Computed values

[LDA] W2Ru5Ag (space group Amm2, no. 38): density of states within about 0.2 eV of the Fermi level = 0.809 states/eV per atom
[HSE06] YZr2 (space group R-3m, no. 166): density of states within about 0.2 eV of the Fermi level = 0.905 states/eV per atom, mean Fermi velocity = 3.195 10⁵ m/s
[r2SCAN] Sn4Si3C (space group P3m1, no. 156), +1.5% isotropic strain within the (0001) plane: density of states within about 0.2 eV of the Fermi level = 0.084 states/eV per atom, energy relative to the unstrained cell = 5.288 meV/atom, mean in-plane stress, positive in tension = 2.252 GPa
[WC] MnPd2Ga (space group Fm-3m, no. 225): density of states within about 0.2 eV of the Fermi level = 0.492 states/eV per atom, mean Fermi velocity = 6.347 10⁵ m/s, spin polarisation near the Fermi level = -19.83 %, largest spin moment on one atom = 3.752 μB
[r2SCAN] Hf2ZrAg (space group P4/mmm): density of states within about 0.2 eV of the Fermi level = 0.750 states/eV per atom, mean Fermi velocity = 3.017 10⁵ m/s, Drude plasma energy (mean over directions) = 3.227 eV, Drude plasma energy (in the basal plane) = 3.429 eV, Drude plasma energy (along c) = 2.777 eV, resistivity times mean free path, ρλ (mean over directions) = 17.93 10⁻¹⁶ Ω m²
[LDA] W2VSi2Ge (space group Cmmm, no. 65): density of states within about 0.2 eV of the Fermi level = 0.680 states/eV per atom
[PBEsol+D3(BJ)-ATM] L10 VPt: density of states within about 0.2 eV of the Fermi level = 0.656 states/eV per atom, mean Fermi velocity = 4.787 10⁵ m/s
[PBEsol] NbCr2C2N (space group Amm2), on the lattice of NbW2C2N: density of states within about 0.2 eV of the Fermi level = 0.344 states/eV per atom